Formula  Space group  Case  Functional  Computed smallest direct gap [eV]
C7H5NO5  P-1  +1.5% biaxial strain in the (001) plane, other dimensions held  HSE06+D3  3.703